When a (100)-oriented tetragonal Pd₃Ni surface (I4/mmm, no. 139) (d_slab = 3.8 Å) is calculated with HSE06 (remark: doubtful: the cells may be in different spin or electronic states, so their differences needn't come from the stated change), the DOS within ~0.2 eV of EF is 0.269 states/eV per atom, the spin polarization P close to the Fermi level is 2.98 % and the largest local spin magnetic moment μ_spin is 1.611 Bohr magnetons.
We ran r2SCAN+SOC on hexagonal GdAuSn (P6₃mc, no. 186) and found that its DOS within ~0.2 eV of EF is 0.160 states/eV per atom, its largest local spin magnetic moment μ_spin is 6.803 Bohr magnetons and its magnitude of the largest atomic orbital magnetic moment is 0.003 Bohr magnetons.
We ran HSE06 on tetragonal Ca₄ZnAl (P4/mmm, no. 123) and found that its DOS within ~0.2 eV of EF is 0.593 states/eV per atom.
We ran WC on tetragonal Rh₄Cu (I4/m, no. 87) and found that its DOS within ~0.2 eV of EF is 1.181 states/eV per atom.
When a (100)-oriented tetragonal ScPd₅Ag₂ surface (I4/mmm, no. 139) (d_slab = 4.0 Å) is calculated with PBEsol, the DOS within ~0.2 eV of EF is 0.521 states/eV per atom.
We ran LDA on hexagonal NbNi₃ (P6₃/mmc, no. 194) and found that its DOS within ~0.2 eV of EF is 0.574 states/eV per atom.
When a (110)-oriented monoclinic Sr₃NiAu surface (C2/m, no. 12) (d_slab = 12.0 Å) is calculated with BEEF-vdW, the DOS within ~0.2 eV of EF is 0.857 states/eV per atom.
We ran PBEsol on a slab model of the (112̄0) surface of MnFe₂Co (t ≈ 7 Å, outermost Mn atoms replaced with Pd) (remark: doubtful) and found that its DOS within ~0.2 eV of EF is 1.234 states/eV per atom, its spin polarization P close to the Fermi level is -10.65 % and its largest local spin magnetic moment μ_spin is 2.755 Bohr magnetons.
We ran HSE06 on a (101̄1)-oriented α-titanium surface (d_slab = 6.6 Å) and found that its DOS within ~0.2 eV of EF is 1.059 states/eV per atom.
We ran r2SCAN on the (010) surface of PdNi3 (C2/m) (7.7 Å film) and found that its DOS within ~0.2 eV of EF is 0.935 states/eV per atom, its spin polarization P close to the Fermi level is -76.70 % and its largest local spin magnetic moment μ_spin is 1.037 Bohr magnetons.
We ran r2SCAN on a (100)-oriented orthorhombic WCrB surface (Immm, no. 71) (d_slab = 9.1 Å) and found that its DOS within ~0.2 eV of EF is 0.619 states/eV per atom.
When a slab model of the (0001) surface of Zr₂CuZn₆ (approximately 11 Å thick, indexed in the unit cell of the ordered structure) is calculated with r2SCAN, the DOS within ~0.2 eV of EF is 0.824 states/eV per atom.
When trigonal La₆RhCo₂ (P3̄1m, no. 162) is calculated with HSEsol, the DOS within ~0.2 eV of EF is 0.725 states/eV per atom.
When the (100) surface of PtNi6Zn2 (C2/m) (7.6 Å film) is calculated with vdW-DF, the DOS within ~0.2 eV of EF is 1.251 states/eV per atom, the spin polarization P close to the Fermi level is -66.11 % and the largest local spin magnetic moment μ_spin is 0.648 Bohr magnetons.
We ran PBEsol on a (110)-oriented cubic MgScZnIn surface (F4̄3m, no. 216) (d_slab = 21.6 Å) (remark: doubtful) and found that its DOS within ~0.2 eV of EF is 0.397 states/eV per atom.
When a slab model of the (0001) surface of Y₄Ru₂Ag (~8 Å thick, indexed on the ordered crystal's axes, outermost Y replaced by Gd) is calculated with r2SCAN, the DOS within ~0.2 eV of EF is 0.523 states/eV per atom, the spin polarization P close to the Fermi level is 33.33 % and the largest local spin magnetic moment μ_spin is 6.925 Bohr magnetons.